Calculated properties

HLE16 gives a (010)-oriented surface of Ga<sub>3</sub>Al<sub>3</sub>Sb<sub>2</sub>PAs<sub>3</sub> in Cm, #8 (film thickness 12.3 Å) a valence band maximum below the vacuum level of 6.17 eV. DFT (LDA) gives Zr<sub>4</sub>C<sub>2</sub>TeSe in P-6m2, #187 a density of states within about 0.2 eV of the Fermi energy of 0.231 states/eV per atom. DFT-PBEsol gives Hf<sub>5</sub>Fe<sub>4</sub>Ga in P4/mmm, #123 a cell length a of 3.119 angstrom, a cell parameter along the c axis of 15.93 angstrom, a density ρ of 12.71 g/cm³, an average nearest-neighbor distance ⟨d<sub>NN</sub>⟩ of 2.695 angstrom and a shortest nearest-neighbor distance of 2.661 angstrom. DFT-PBEsol gives TaNbV<sub>10</sub> in C2/m, #12 a density of states within about 0.4 eV of the Fermi energy of 1.568 states/eV per atom, an energy relative to the composition-weighted average of NbV<sub>5</sub> and TaV<sub>5</sub> in their Cmmm forms of 0.566 meV per atom, a shear modulus (VRH average) of 38.42 GPa, an E<sub>Hill</sub> of 108.1 GPa, a highest phonon frequency at q = 0 for the cell used in the calculation of 264.9 cm-1 and a Poisson's ratio (Hill) of 0.407. PBEsol+DMFT gives Sr<sub>2</sub>CoGe<sub>2</sub>O<sub>7</sub> in P-42<sub>1</sub>m, #113 a largest persistent d-electron local moment in the paramagnet of 2.871 Bohr magnetons and a max. d-shell μ<sub>inst</sub> of 2.894 Bohr magnetons. PBEsol+DMFT gives MnPtCu<sub>2</sub> in I4/mmm, #139 a largest persistent d-electron local moment in the paramagnet of 3.787 Bohr magnetons and a max. d-shell μ<sub>inst</sub> of 3.900 Bohr magnetons. vdW-DF2 gives a neutral missing indium atom (3-fold site) in La<sub>3</sub>Rh<sub>2</sub>In<sub>3</sub> in P-1, #2 (32-site supercell, all Δμ = 0 relative to the elemental phases) (remark: doubtful: it includes the strain energy of another functional's geometry) an E<sub>f</sub> of 0.78 eV. DFT-HSE06 gives a neutral Sr vacancy in SrRhGeSi2 in I4mm (25-atom cell) a density of states within about 0.4 eV of the Fermi energy of 0.360 states/eV per atom. DFT-HSE06 gives zinc incorporated on the tin sublattice in TiCoSn in Pnma, #62 (1 in every 8 substituted) (remark: doubtful: the average over energy may be far from the value at the Fermi level itself, and can even change the other way) a density of states within about 0.4 eV of the Fermi energy of 0.378 states/eV per atom. DFT (LDA) predicts that a neutral Mg-on-Sn antisite in MgPbSnSe3 in P3m1 (54-atom cell) has a computed largest gap near E<sub>F</sub> of 0.390 eV and a computed energy of the lowest unoccupied state relative to the highest occupied state of 0.390 eV. DFT-r2SCAN predicts that a (100)-oriented surface of La<sub>2</sub>ScTe<sub>2</sub>S<sub>2</sub> in I4/mmm, #139 (film thickness 11.9 Å) has a specific surface energy of 0.52 J/m^2. DSH gives hafnium incorporated on the cadmium sublattice in ilmenite CdSnO<sub>3</sub> in R-3, #148 (1 in every 8 substituted) a computed energy of the lowest unoccupied state relative to the highest occupied state of 0.000 eV.